Relaxed structures from a DFT study of an O vacancy holding one H in amorphous In-Sn-Zn oxide (In:Sn:Zn = 4:1:1)

They can include metastable forms and reference structures, such as a clean host or a free molecule. Learned potentials proposed many of the starting structures, and made any amorphous part.

A periodic cell (HIn40O89Sn10Zn10, charge +1), relaxed in r2SCAN:
150
Lattice="12.4089 0 0 0 12.4089 0 0 0 12.4089" pbc="T T T"
O 5.351 10.593 0.136
In 11.404 1.246 0.253
O 8.196 5.855 0.302
In 9.727 4.37 0.401
O 1.629 2.192 0.48
In 5.01 0.219 0.814
In 5.403 8.312 0.774
In 0.825 10.811 0.792
O 7.17 0.416 0.998
In 3.272 3.499 1.013
O 1.65 4.888 1.018
O 11.453 3.276 1.056
Zn 8.605 7.644 1.221
Sn 2.191 7.947 1.181
O 2.794 11.625 1.362
O 9.909 10.347 1.459
O 6.394 3.392 1.646
O 10.603 7.243 1.557
O 5.629 6.452 1.709
In 7.621 10.899 1.708
O 12.373 0.064 1.788
O 4.046 1.734 1.916
In 8.136 2.043 1.887
O 10.051 1.204 2.004
O 3.813 8.883 2.008
O 7.232 8.873 2.003
O 0.71 9.117 2.038
In 1.92 0.931 2.209
In 7.224 5.224 2.243
O 9.163 4.027 2.568
Zn 10.456 11.892 2.782
O 2.268 6.789 2.931
In 11.101 8.887 2.857
O 5.537 11.568 2.861
O 3.579 4.263 3.009
In 11.37 2.587 3.077
In 3.602 10.706 3.068
In 1.453 4.714 3.171
O 8.372 6.646 3.151
In 4.365 6.229 3.289
In 5.261 2.865 3.428
O 1.152 2.483 3.49
O 8.448 11.516 3.624
O 7.258 1.782 3.817
In 10.14 5.766 3.762
O 11.803 4.459 3.957
O 6.023 4.819 4.015
O 11.356 10.722 4.075
O 2.189 12.19 4.062
O 11.716 7.217 4.181
In 7.408 8.197 4.179
O 9.538 8.66 4.272
O 2.466 9.375 4.367
O 5.267 7.622 4.609
In 6.653 12.156 4.553
O 4.265 1.745 4.796
O 10.489 1.72 4.763
In 1.341 7.527 4.777
Zn 2.315 1.662 4.885
H 4.731 10.487 4.935
In 0.862 10.793 5.028
In 8.633 2.731 5.181
O 1.62 5.405 5.228
In 9.351 10.43 5.332
O 9.42 4.682 5.545
Sn 4.103 8.97 5.609
O 7.266 9.76 5.591
Zn 10.928 8.027 5.917
In 6.468 5.136 5.984
In 12.235 4.627 6.126
O 0.284 8.951 6.075
O 6.732 2.927 6.165
O 7.802 6.795 6.175
O 2.837 7.631 6.433
O 0.314 12.396 6.369
O 6.163 0.114 6.527
Sn 11.024 1.088 6.616
O 9.517 12.05 6.59
In 4.856 1.885 6.731
O 2.51 1.92 6.838
O 2.455 10.676 6.779
O 4.628 4.888 6.94
Zn 2.859 5.72 6.989
O 11.144 6.285 6.99
O 9.684 9.037 7.062
O 9.401 2.309 7.202
O 12.132 2.764 7.209
O 5.104 9.154 7.322
Sn 9.256 5.654 7.449
In 7.462 8.47 7.446
Sn 2.055 0.028 7.543
Zn 1.501 9.095 7.579
O 1.165 4.996 7.835
O 7.551 4.681 7.887
In 5.493 11.126 7.99
In 7.554 2.574 8.145
O 3.986 0.234 8.229
In 1.536 3.038 8.489
O 10.855 0.524 8.633
In 8.887 11.788 8.6
O 5.525 2.645 8.659
O 7.441 10.224 8.677
O 6.261 7.2 8.819
O 10.342 4.506 8.882
In 5.522 5.07 8.874
O 8.986 7.112 8.908
Zn 10.311 8.62 8.851
O 1.06 0.731 9.102
In 4.324 8.047 9.076
O 2.178 8.169 9.138
O 0.585 10.312 9.179
O 3.742 6.015 9.343
In 10.393 2.488 9.405
In 12.08 5.597 9.37
O 8.503 1.359 9.627
O 10.202 10.424 9.694
O 6.226 12.258 9.717
O 3.054 2.481 9.834
O 4.566 9.979 9.814
Sn 4.744 1.238 9.944
O 11.752 7.633 9.887
Sn 11.91 11.821 9.906
O 6.864 4.889 10.43
O 1.173 4.578 10.471
Sn 0.964 8.838 10.536
In 7.718 6.802 10.605
In 6.49 10.235 10.721
O 11.871 2.323 10.856
In 1.864 1.291 11.073
In 2.857 5.641 11.194
O 3.671 0.186 11.329
Zn 7.691 0.83 11.418
O 6.526 8.255 11.446
Zn 3.661 10.633 11.447
O 10.484 12.246 11.425
O 0.655 12.089 11.533
O 5.831 1.752 11.563
O 11.073 5.428 11.574
O 9.396 8.251 11.687
Sn 9.896 10.301 11.804
O 8.064 11.041 11.791
O 4.304 4.262 11.864
O 11.814 9.517 11.876
In 6.366 3.714 11.981
O 0.873 7.288 12.039
O 2.147 9.61 11.976
Sn 11.226 7.364 12.057
O 8.471 2.78 12.24
Zn 0.346 4.036 12.191
O 3.563 7.251 12.293

A periodic cell (HIn40O89Sn10Zn10, charge +1), relaxed in HSE06:
150
Lattice="12.4089 0 0 0 12.4089 0 0 0 12.4089" pbc="T T T"
O 5.349 10.634 0.128
In 11.396 1.268 0.231
O 8.21 5.904 0.314
In 9.71 4.395 0.403
O 1.619 2.221 0.463
In 4.996 0.242 0.811
In 5.391 8.323 0.79
In 0.836 10.809 0.752
O 7.156 0.43 1.007
O 11.422 3.267 1.048
In 3.217 3.545 1.064
O 1.591 4.89 1.199
Zn 8.612 7.681 1.238
Sn 2.174 7.927 1.206
O 2.777 11.643 1.342
O 9.859 10.385 1.441
O 10.587 7.33 1.535
O 6.404 3.424 1.634
O 12.367 0.065 1.728
O 5.635 6.483 1.745
In 7.627 10.922 1.705
O 4.03 1.766 1.895
In 8.14 2.067 1.854
O 10.05 1.218 2.007
O 3.787 8.911 1.968
O 7.225 8.904 2.013
O 0.713 9.133 2.021
In 1.895 0.935 2.168
In 7.235 5.252 2.236
O 9.169 4.065 2.534
Zn 10.482 11.89 2.747
O 5.473 11.601 2.841
In 11.12 8.878 2.878
O 2.297 6.809 2.98
In 3.566 10.707 3.044
In 11.37 2.592 3.079
O 3.582 4.273 3.061
O 8.377 6.653 3.185
In 1.448 4.708 3.279
In 4.378 6.226 3.318
In 5.261 2.894 3.399
O 1.151 2.468 3.478
O 8.37 11.51 3.652
O 7.265 1.815 3.784
In 10.105 5.725 3.85
O 11.767 4.418 4.046
O 6.045 4.817 4.01
O 11.366 10.718 4.04
O 2.169 12.175 4.02
O 11.712 7.191 4.146
In 7.395 8.207 4.16
O 9.546 8.681 4.285
O 2.457 9.378 4.361
In 6.577 12.251 4.482
O 5.262 7.652 4.585
Zn 2.365 1.614 4.832
O 4.328 1.726 4.77
O 10.495 1.687 4.757
In 1.331 7.522 4.792
H 4.734 10.476 4.913
In 0.855 10.776 5.01
In 8.645 2.658 5.193
O 1.602 5.408 5.289
In 9.286 10.432 5.33
O 9.227 4.644 5.53
Sn 4.096 8.974 5.591
O 7.272 9.668 5.63
Zn 10.896 8.036 5.896
In 6.57 5.059 5.961
O 0.272 8.933 6.058
O 6.76 2.869 6.182
In 12.256 4.623 6.192
O 7.818 6.746 6.267
O 2.837 7.633 6.422
O 0.322 12.37 6.351
O 6.152 0.074 6.48
Sn 11.041 1.05 6.598
O 9.54 12.021 6.589
In 4.879 1.829 6.717
O 2.54 1.856 6.785
O 2.438 10.652 6.756
O 4.713 4.949 6.925
O 11.063 6.24 6.859
Zn 2.905 5.75 7.084
O 9.678 9.029 7.094
O 9.428 2.269 7.21
O 12.16 2.722 7.161
O 5.061 9.182 7.312
Sn 9.248 5.631 7.483
In 7.492 8.467 7.453
Sn 2.066 12.396 7.519
Zn 1.488 9.083 7.575
O 1.167 4.942 7.921
O 7.587 4.612 7.955
In 5.516 11.122 7.984
In 7.558 2.515 8.147
O 3.985 0.204 8.209
In 1.552 2.946 8.384
O 10.889 0.49 8.615
O 5.527 2.594 8.626
In 8.932 11.747 8.592
O 7.445 10.236 8.677
In 5.602 5.155 8.825
O 6.287 7.269 8.845
O 10.419 4.474 8.855
Zn 10.313 8.59 8.879
O 9.014 7.054 8.963
In 4.329 8.092 9.043
O 1.083 0.708 9.062
O 2.189 8.171 9.146
O 0.577 10.283 9.183
O 3.778 6.045 9.276
In 10.41 2.449 9.37
In 12.101 5.526 9.525
O 8.529 1.321 9.605
O 10.219 10.42 9.699
O 6.203 12.261 9.707
O 3.031 2.478 9.779
O 4.58 9.986 9.823
Sn 4.725 1.231 9.921
O 11.78 7.601 9.899
Sn 11.934 11.804 9.903
O 6.77 4.98 10.494
Sn 0.972 8.822 10.542
O 1.214 4.648 10.631
In 7.72 6.84 10.648
In 6.484 10.249 10.728
O 11.88 2.303 10.815
In 1.843 1.336 11.051
In 2.951 5.655 11.133
O 3.652 0.228 11.317
Zn 7.658 0.806 11.384
Zn 3.654 10.667 11.442
O 10.523 12.244 11.416
O 5.832 1.758 11.525
O 6.533 8.289 11.487
O 0.695 12.093 11.494
O 11.052 5.469 11.606
O 9.402 8.295 11.66
O 8.069 11.085 11.747
Sn 9.892 10.329 11.797
O 4.266 4.242 11.909
O 11.807 9.544 11.858
In 6.329 3.705 11.973
O 2.154 9.606 11.953
O 0.845 7.324 12.083
Sn 11.216 7.411 12.06
O 8.456 2.819 12.23
Zn 0.374 4.089 12.309
O 3.541 7.216 12.329

A periodic cell (HIn40O89Sn10Zn10, charge -1), relaxed in r2SCAN:
150
Lattice="12.4089 0 0 0 12.4089 0 0 0 12.4089" pbc="T T T"
O 5.31 10.491 0.095
In 11.427 1.221 0.26
O 8.247 5.868 0.345
In 9.764 4.382 0.443
O 1.648 2.164 0.491
In 4.943 0.106 0.835
In 5.393 8.278 0.754
In 0.867 10.784 0.78
O 7.13 0.383 0.927
In 3.287 3.493 0.988
O 1.648 4.881 1.018
O 11.476 3.271 1.064
Sn 2.197 7.873 1.16
Zn 8.648 7.642 1.268
O 9.921 10.325 1.448
O 2.809 11.578 1.423
O 6.4 3.362 1.609
O 10.633 7.216 1.569
O 5.646 6.428 1.707
In 7.599 10.871 1.696
O 12.399 0.028 1.783
In 8.128 1.996 1.812
O 4.054 1.71 1.912
O 0.641 9.004 1.863
O 10.054 1.181 1.974
O 3.807 8.797 2.019
O 7.236 8.835 2.002
In 1.94 0.915 2.248
In 7.236 5.18 2.227
O 9.19 3.972 2.601
Zn 10.473 11.869 2.74
O 5.532 11.489 2.778
O 2.291 6.763 2.943
In 11.16 8.859 2.875
O 3.592 4.248 2.977
In 11.338 2.62 3.079
In 1.475 4.717 3.183
O 8.388 6.589 3.15
In 3.587 10.611 3.165
In 4.393 6.19 3.293
In 5.272 2.799 3.419
O 1.121 2.501 3.479
O 8.426 11.51 3.613
O 7.25 1.724 3.759
In 10.153 5.774 3.817
O 11.826 4.489 3.968
O 6.064 4.728 3.976
O 11.355 10.709 4.042
O 2.223 12.257 4.097
In 7.448 8.156 4.16
O 9.545 8.639 4.22
O 2.084 9.464 4.182
O 11.731 7.217 4.256
In 6.635 12.12 4.543
O 10.48 1.737 4.74
O 5.459 7.319 4.757
In 1.39 7.591 4.818
Zn 2.215 1.674 4.937
O 4.14 1.962 4.887
In 8.598 2.734 5.131
In 0.82 10.862 5.076
O 1.662 5.456 5.253
In 9.389 10.411 5.278
O 9.408 4.66 5.539
Sn 4.343 9.005 5.464
O 7.304 9.724 5.556
H 5.317 11.994 5.667
In 6.482 5.221 5.917
Zn 10.962 7.995 6.002
O 6.632 2.914 6.054
In 12.278 4.678 6.126
O 7.897 6.768 6.205
O 0.274 8.939 6.179
O 0.42 0.19 6.298
O 2.999 7.712 6.409
Sn 11.052 1.168 6.623
O 9.931 11.876 6.574
In 4.563 2.633 6.752
O 2.416 10.767 6.771
O 2.445 2.1 6.93
O 4.593 4.799 6.877
O 9.355 2.269 7.127
Zn 2.851 5.819 7.085
O 11.106 6.231 7.061
O 9.657 8.998 7.055
O 12.123 2.848 7.192
O 7.201 0.148 7.259
O 5.213 9.287 7.264
In 7.474 8.464 7.432
Sn 2.138 0.132 7.529
Sn 9.21 5.56 7.487
Zn 1.564 9.18 7.578
O 7.506 4.553 7.82
In 7.424 2.2 7.947
O 1.148 5.058 7.864
In 5.666 11.243 7.961
O 4.096 0.304 8.139
In 8.855 11.787 8.416
In 1.394 3.086 8.611
O 10.833 0.626 8.662
O 5.497 2.721 8.703
O 6.216 7.167 8.666
O 7.484 10.125 8.765
O 10.29 4.452 8.942
In 5.629 5.078 8.86
O 8.987 7.06 8.94
In 4.319 8.069 8.879
Zn 10.276 8.627 8.853
O 1.066 0.721 9.097
O 2.182 8.151 9.105
O 3.759 5.976 9.209
O 0.581 10.323 9.182
In 12.005 5.612 9.352
In 10.203 2.474 9.586
O 8.427 1.356 9.677
O 4.564 9.938 9.745
O 10.188 10.453 9.663
Sn 4.707 1.244 9.931
O 3.01 2.465 9.852
O 11.732 7.643 9.868
Sn 11.867 11.831 9.868
O 6.159 12.205 9.899
O 1.151 4.569 10.443
O 6.888 4.96 10.475
Sn 0.961 8.831 10.501
In 7.832 6.794 10.69
In 6.477 10.128 10.696
O 11.852 2.346 10.877
In 1.855 1.241 11.09
In 2.887 5.636 11.087
O 3.641 0.135 11.311
Zn 7.525 0.672 11.324
Zn 3.668 10.577 11.341
O 6.497 8.158 11.413
O 10.453 12.253 11.428
O 0.602 12.077 11.527
O 5.749 1.773 11.566
O 11.08 5.444 11.576
O 9.41 8.232 11.695
O 4.306 4.275 11.832
O 11.803 9.503 11.834
Sn 9.894 10.306 11.787
O 8.026 10.917 11.841
In 6.386 3.686 11.94
O 2.153 9.597 11.935
O 0.896 7.253 11.969
Sn 11.258 7.38 12.072
O 8.505 2.839 12.224
Zn 0.359 4.032 12.186
O 3.566 7.207 12.256

A periodic cell (HIn40O89Sn10Zn10, charge -1), relaxed in HSE06:
150
Lattice="12.4089 0 0 0 12.4089 0 0 0 12.4089" pbc="T T T"
O 5.314 10.512 0.102
In 11.409 1.241 0.231
O 8.244 5.896 0.341
In 9.749 4.406 0.441
O 1.634 2.189 0.477
In 0.882 10.778 0.741
In 4.926 0.117 0.846
In 5.377 8.295 0.783
O 7.108 0.4 0.938
O 11.448 3.257 1.044
In 3.231 3.535 1.041
O 1.585 4.888 1.166
Zn 8.646 7.664 1.245
Sn 2.178 7.845 1.176
O 9.905 10.349 1.421
O 2.779 11.599 1.416
O 10.609 7.295 1.524
O 6.402 3.403 1.616
O 12.39 0.029 1.722
O 5.652 6.459 1.741
In 7.631 10.89 1.653
In 8.122 2.021 1.794
O 0.629 9.002 1.812
O 4.03 1.737 1.898
O 10.046 1.196 1.973
O 3.764 8.83 1.976
O 7.248 8.868 1.998
In 1.907 0.924 2.228
In 7.249 5.211 2.233
O 9.214 4.01 2.559
Zn 10.524 11.866 2.679
O 5.455 11.505 2.757
In 11.174 8.84 2.88
O 3.586 4.273 3.016
O 2.317 6.779 2.983
In 11.315 2.645 3.071
O 8.403 6.603 3.178
In 3.529 10.61 3.157
In 1.463 4.73 3.272
In 4.412 6.198 3.331
In 5.255 2.832 3.385
O 1.106 2.51 3.472
O 8.366 11.496 3.597
O 7.236 1.735 3.728
In 10.103 5.728 3.937
O 6.058 4.743 3.979
O 11.344 10.705 4.015
O 11.774 4.45 4.079
In 7.436 8.186 4.117
O 2.005 9.479 4.134
O 2.192 12.271 4.073
O 11.744 7.193 4.176
O 9.565 8.639 4.258
In 6.569 12.146 4.441
O 10.496 1.716 4.739
O 5.459 7.435 4.674
In 1.376 7.606 4.817
Zn 2.248 1.668 4.912
O 4.167 1.994 4.876
In 0.796 10.861 5.067
In 8.598 2.592 5.155
In 9.342 10.429 5.249
O 1.652 5.457 5.309
O 9.046 4.611 5.477
Sn 4.347 9.044 5.457
O 7.304 9.692 5.554
H 5.391 12.066 5.688
In 6.691 5.057 5.885
Zn 10.904 8.018 5.94
O 6.669 2.83 6.097
In 12.314 4.655 6.198
O 0.247 8.913 6.167
O 0.425 0.163 6.3
O 7.871 6.741 6.316
O 3.006 7.715 6.361
O 9.922 11.865 6.543
Sn 11.074 1.125 6.609
In 4.592 2.654 6.736
O 10.962 6.161 6.779
O 2.396 10.757 6.75
O 2.483 2.059 6.919
O 4.69 4.804 6.851
Zn 2.894 5.83 7.09
O 9.631 9 7.086
O 9.393 2.229 7.151
O 12.151 2.798 7.19
O 7.229 0.117 7.344
O 5.213 9.294 7.263
In 7.463 8.486 7.418
Sn 2.154 0.106 7.524
Sn 9.199 5.562 7.534
Zn 1.542 9.175 7.566
O 7.559 4.483 7.906
O 1.128 5.029 7.945
In 7.441 2.151 7.996
In 5.688 11.231 8.016
O 4.083 0.238 8.181
In 8.891 11.733 8.405
O 10.861 0.568 8.637
In 1.409 3.029 8.584
O 5.491 2.682 8.68
O 6.258 7.215 8.745
In 5.679 5.118 8.8
O 7.486 10.106 8.796
O 10.39 4.447 8.889
In 4.344 8.096 8.874
Zn 10.271 8.6 8.871
O 9.041 6.993 9.008
O 1.087 0.702 9.08
O 2.216 8.169 9.096
O 3.79 5.99 9.153
O 0.577 10.296 9.178
In 10.256 2.45 9.49
In 12.049 5.541 9.54
O 8.479 1.374 9.694
O 10.201 10.45 9.659
O 3.002 2.453 9.835
O 11.773 7.609 9.85
O 4.598 9.937 9.761
Sn 4.704 1.24 9.927
Sn 11.893 11.81 9.866
O 6.155 12.209 9.932
O 6.778 5.02 10.516
Sn 0.98 8.814 10.491
O 1.219 4.573 10.552
In 7.788 6.816 10.689
In 6.491 10.136 10.728
O 11.853 2.334 10.831
In 2.971 5.636 11.038
In 1.86 1.252 11.09
O 3.647 0.163 11.324
Zn 7.511 0.698 11.312
Zn 3.678 10.597 11.341
O 10.498 12.239 11.418
O 5.755 1.801 11.535
O 6.52 8.192 11.482
O 0.638 12.073 11.494
O 11.077 5.476 11.601
O 9.421 8.268 11.646
O 11.807 9.517 11.794
Sn 9.902 10.317 11.77
O 8.047 10.953 11.831
O 4.267 4.26 11.887
O 2.162 9.597 11.898
In 6.354 3.7 11.951
O 0.879 7.272 11.978
Sn 11.253 7.426 12.062
O 8.471 2.882 12.245
Zn 0.399 4.036 12.274
O 3.542 7.174 12.28

A periodic cell (HIn40O89Sn10Zn10, charge +1), relaxed in r2SCAN:
150
Lattice="12.4089 0 0 0 12.4089 0 0 0 12.4089" pbc="T T T"
O 5.336 10.449 0.031
In 11.437 1.229 0.26
In 9.773 4.312 0.444
O 8.239 5.781 0.363
O 1.717 2.151 0.517
In 5.463 8.224 0.639
In 5.002 0.108 0.837
In 0.873 10.799 0.784
O 7.189 0.357 0.956
O 1.759 4.839 1.014
O 11.516 3.241 1.057
In 3.382 3.459 1.064
Sn 2.186 7.93 1.148
Zn 8.684 7.546 1.3
O 9.946 10.314 1.43
O 2.849 11.552 1.427
O 10.688 7.212 1.617
In 7.679 10.83 1.625
O 6.4 3.375 1.695
O 5.784 6.384 1.715
O 0 0.027 1.787
In 8.129 1.981 1.923
O 7.261 8.807 1.918
O 10.069 1.188 1.984
O 4.097 1.688 1.986
O 0.717 9.09 1.972
O 3.911 8.662 2.089
In 1.948 0.901 2.257
In 7.267 5.104 2.454
O 9.237 3.971 2.587
Zn 10.501 11.868 2.726
O 5.573 11.462 2.776
O 2.157 6.786 2.922
In 11.181 8.885 2.888
In 4.261 6.462 3.042
In 11.25 2.651 3.114
O 3.759 4.363 3.061
In 3.652 10.599 3.127
In 1.501 4.688 3.194
O 8.438 6.608 3.155
O 1.147 2.513 3.477
In 5.304 2.807 3.517
O 8.531 11.475 3.527
O 7.218 1.683 3.814
In 10.203 5.801 3.825
O 11.848 4.499 3.919
In 7.502 8.231 4.087
O 11.38 10.749 4.087
O 2.245 12.262 4.118
O 9.567 8.701 4.203
O 11.727 7.258 4.311
O 2.286 9.438 4.33
O 6.679 4.325 4.447
In 6.773 12.079 4.449
O 5.492 7.227 4.636
O 10.297 1.872 4.801
Zn 2.257 1.747 4.909
In 1.37 7.565 4.873
O 4.205 1.838 4.951
In 0.874 10.875 5.059
In 8.326 2.916 5.316
O 1.558 5.408 5.25
In 9.441 10.454 5.299
Sn 4.301 8.934 5.408
O 7.31 9.794 5.481
O 9.691 4.658 5.643
H 4.708 0.164 5.651
O 5.303 11.826 5.871
In 6.228 5.706 6.024
Zn 10.978 8.035 6.037
O 8.041 6.875 6.105
In 12.108 4.635 6.154
O 0.304 8.995 6.158
O 0.261 0.165 6.291
O 6.703 1.957 6.443
O 3.062 7.566 6.367
O 9.394 12.103 6.549
Sn 10.901 1.165 6.586
O 2.396 10.857 6.843
O 2.361 2.181 6.881
In 4.642 2.486 6.853
O 4.519 4.64 6.869
Zn 2.787 5.62 6.858
O 9.715 9.123 7.068
O 11.122 6.34 7.183
O 5.136 9.261 7.199
O 9.374 2.386 7.316
O 11.996 2.819 7.389
In 7.489 8.531 7.35
Sn 2.009 0.249 7.49
Sn 9.18 5.633 7.455
O 7.457 4.529 7.562
Zn 1.44 9.327 7.652
O 1.109 5.035 7.826
O 5.966 6.942 7.937
In 5.259 11.181 7.961
O 3.979 0.493 8.128
In 7.505 2.441 8.276
O 10.829 0.47 8.593
O 7.393 10.245 8.602
In 8.899 11.748 8.599
In 1.42 3.135 8.665
In 4.202 7.98 8.69
O 5.51 2.838 8.851
In 5.561 5.045 8.883
O 8.785 7.17 8.883
Zn 10.261 8.586 8.859
O 10.187 4.594 9.014
O 1.047 0.75 9.136
O 2.104 8.157 9.052
O 0.556 10.316 9.237
In 10.431 2.523 9.319
In 12.015 5.651 9.303
O 3.801 6.008 9.384
O 6.145 12.284 9.566
O 8.536 1.277 9.704
O 4.526 9.885 9.675
O 10.186 10.385 9.709
O 3.024 2.507 9.911
O 11.696 7.637 9.926
Sn 11.9 11.856 9.912
Sn 4.733 1.296 9.967
O 1.137 4.595 10.449
O 6.978 4.915 10.388
Sn 0.954 8.803 10.525
In 6.477 10.156 10.598
O 11.866 2.287 10.826
In 7.956 6.722 10.8
In 1.896 1.242 11.114
In 2.893 5.589 11.201
O 6.461 8.101 11.188
O 3.708 0.125 11.317
Zn 3.678 10.559 11.317
O 10.494 12.212 11.45
Zn 7.729 0.875 11.468
O 0.664 12.066 11.541
O 5.855 1.755 11.575
O 11.095 5.409 11.629
O 9.422 8.172 11.742
Sn 9.916 10.259 11.79
O 8.04 10.891 11.761
O 4.374 4.252 11.892
O 11.832 9.463 11.889
In 6.434 3.746 11.997
O 0.922 7.233 12.003
O 2.181 9.561 11.961
Sn 11.28 7.332 12.111
Zn 0.391 4.039 12.209
O 8.462 2.767 12.286
O 3.603 7.156 12.37

A periodic cell (HIn40O89Sn10Zn10, charge +1), relaxed in HSE06:
150
Lattice="12.4089 0 0 0 12.4089 0 0 0 12.4089" pbc="T T T"
O 5.352 10.445 0.055
In 11.431 1.238 0.26
In 9.758 4.321 0.448
O 8.259 5.812 0.376
O 1.7 2.127 0.511
In 5.452 8.232 0.657
In 0.878 10.793 0.758
In 4.957 0.077 0.889
O 7.138 0.352 0.975
O 11.485 3.232 1.056
In 3.324 3.459 1.082
O 1.707 4.816 1.06
Sn 2.175 7.927 1.143
Zn 8.707 7.569 1.31
O 9.911 10.349 1.408
O 2.825 11.553 1.442
O 10.689 7.273 1.599
In 7.702 10.84 1.609
O 12.397 0.013 1.748
O 6.401 3.41 1.678
O 5.789 6.421 1.752
In 8.116 1.994 1.881
O 7.265 8.83 1.915
O 0.667 9.065 1.889
O 10.05 1.187 1.987
O 4.083 1.708 1.979
O 3.888 8.664 2.079
In 1.913 0.898 2.258
In 7.273 5.124 2.443
O 9.227 3.969 2.584
Zn 10.501 11.867 2.718
O 5.47 11.485 2.809
O 2.158 6.791 2.913
In 11.189 8.887 2.911
In 11.209 2.675 3.112
O 3.752 4.388 3.056
In 4.252 6.477 3.053
In 1.473 4.697 3.203
O 8.449 6.603 3.169
In 3.578 10.577 3.161
O 1.142 2.528 3.471
In 5.293 2.858 3.486
O 8.442 11.457 3.556
O 7.211 1.732 3.771
O 11.818 4.5 3.936
In 10.179 5.801 3.895
In 7.492 8.234 4.051
O 11.346 10.753 4.088
O 2.216 12.295 4.117
O 9.535 8.736 4.159
O 2.11 9.485 4.212
O 11.698 7.266 4.325
O 6.681 4.343 4.432
In 6.7 12.181 4.374
O 5.524 7.212 4.634
O 10.291 1.867 4.806
In 1.364 7.602 4.843
Zn 2.283 1.756 4.892
O 4.239 1.872 4.935
In 0.834 10.899 5.066
O 1.527 5.413 5.235
In 8.34 2.917 5.289
In 9.377 10.436 5.303
Sn 4.354 8.934 5.406
O 7.292 9.664 5.54
H 4.747 0.126 5.746
O 9.67 4.623 5.66
O 5.41 11.85 5.929
In 6.271 5.71 6.016
Zn 11.008 8.023 6.084
In 12.135 4.617 6.162
O 8.098 6.81 6.152
O 3.056 7.552 6.241
O 0.31 8.984 6.176
O 0.255 0.181 6.299
O 6.737 2.002 6.41
Sn 10.904 1.161 6.589
O 9.426 12.071 6.562
In 4.675 2.521 6.819
Zn 2.799 5.636 6.797
O 2.36 10.88 6.803
O 2.405 2.16 6.881
O 4.55 4.664 6.857
O 9.722 9.098 7.078
O 11.134 6.287 7.182
O 5.039 9.262 7.237
O 9.399 2.369 7.333
O 12.026 2.813 7.363
In 7.541 8.485 7.366
Sn 2.018 0.249 7.487
Sn 9.201 5.592 7.486
O 7.471 4.514 7.621
Zn 1.466 9.337 7.645
O 1.147 5.013 7.83
O 5.992 6.96 7.927
In 5.294 11.152 7.991
O 3.976 0.431 8.149
In 7.516 2.416 8.256
O 10.85 0.458 8.597
In 1.441 3.118 8.647
O 7.402 10.222 8.609
In 8.922 11.722 8.594
O 5.511 2.815 8.809
In 4.248 7.989 8.755
In 5.6 5.05 8.859
O 8.809 7.13 8.916
Zn 10.263 8.573 8.889
O 10.231 4.564 9.022
O 1.06 0.751 9.127
O 2.146 8.18 9.053
O 0.549 10.298 9.236
In 10.432 2.491 9.325
In 12.043 5.634 9.299
O 3.87 6.026 9.416
O 6.15 12.272 9.578
O 8.536 1.253 9.679
O 4.57 9.871 9.724
O 10.188 10.386 9.707
Sn 4.736 1.281 9.945
O 3.025 2.48 9.896
O 11.728 7.613 9.914
Sn 11.926 11.85 9.906
O 6.93 4.957 10.432
O 1.155 4.604 10.456
Sn 0.967 8.794 10.515
In 6.499 10.155 10.624
O 11.851 2.282 10.832
In 7.954 6.731 10.825
In 1.917 1.23 11.116
In 2.917 5.584 11.187
O 6.481 8.116 11.229
O 3.737 0.138 11.337
Zn 3.692 10.566 11.338
Zn 7.679 0.847 11.437
O 10.548 12.198 11.446
O 5.876 1.782 11.512
O 0.713 12.039 11.506
O 11.093 5.427 11.667
O 9.44 8.196 11.716
O 8.061 10.94 11.738
Sn 9.927 10.271 11.778
O 4.332 4.231 11.924
O 2.188 9.549 11.945
O 11.83 9.466 11.852
In 6.394 3.74 11.989
O 0.921 7.244 11.994
Sn 11.289 7.355 12.108
Zn 0.362 4.066 12.213
O 8.45 2.784 12.283
O 3.59 7.131 12.391
